Crystal; Symmetry; Functional; D(E) averaged from about 0.2 eV below to about 0.2 eV above E_F [states/eV per atom]
tetragonal BiMoN3; P4mm, No. 99; SCAN; 0.117